First-principles data

With r2SCAN+D3(BJ)-ATM, we obtain for Sb on the Te site in orthorhombic Cd<sub>7</sub>S<sub>3</sub>Se<sub>2</sub>Te<sub>2</sub> in Imm2 (substituted fraction x = 1/4) a calculated gap between filled and empty levels of 0.000 eV.

With PET-MAD-S 1.6 (machine-learned potential), we obtain for tetragonal Fr<sub>2</sub>AgAuCl<sub>6</sub> in I4/mmm a formation energy of -1.37 eV/atom.